| formula | space group | case | functional | unit-cell edge length a [angstrom] | c-axis length [angstrom] | mass per unit volume [g/cm^3] | mean nearest-neighbor separation [angstrom] | average Pt-site bond length (12 nearest neighbors) [angstrom] |
|---|---|---|---|---|---|---|---|---|
| Mo₂Pt₃ intermetallic | P3m1 | at 12 GPa | PBEsol | 2.737 | 22.39 | 17.77 | 2.680 | 2.743 |